{"compound": "a-InGaZnO4 (cooling rate 270 K/ps)", "system": "In atom (bonded to 6 O; 3.52 Å from the defect) at an O vacancy (charge 0; the missing O was bonded to 1 In and 2 Ga; nearest metals Ga at 1.7 Å, In at 2.0 Å, Ga at 2.1 Å, Ga at 3.0 Å and Zn at 3.3 Å)", "method": "LAK on r²SCAN geometries", "remark": "such values missed their lab check, which had only other elements; a learned potential made the glass", "QCC C_Q for In-115 [MHz]": 139}